Computed values

HSE run on diamond cubic Si, F–Au complex (F_i–Au_Si), charge +1, spin 1/2, about Cs symmetry, nucleus: Si with 3 Si at 2.33 to 2.36 Å and 1 Au at 2.44 Å, 4.18 Å from the atom with the most spin, mean of 2 alike (remark: rough, as it's sensitive to the k-mesh; the isotropic part lacks core polarization) finished: ²⁹Si isotropic hf coupling (Axx + Ayy + Azz)/3 = -20.0 MHz, axial spin-dipolar term b of the ²⁹Si A-tensor (A∥ = a_iso + 2b) = -8.98 MHz